First-principles data

scalar-relativistic r2SCAN run on an isolated pair of neutral Ar and Lu atoms, lowest electronic state found, the interaction energy over the bare nuclei's repulsion (remark: not checked against measurements) finished: screening function (3.5 Å apart) = 8.19e-06
scalar-relativistic r2SCAN run on free pair of neutral magnesium and krypton atoms, lowest state found, φ defined by V(r) = (Z_1Z_2e²/4πε_0r)φ(r) (remark: not checked against measurements) finished: screening function (3 Å apart) = 0.000136, screening function (3.25 Å apart) = 8.03e-05, screening function (3.5 Å apart) = 4.41e-05, screening function (3.75 Å apart) = 2.18e-05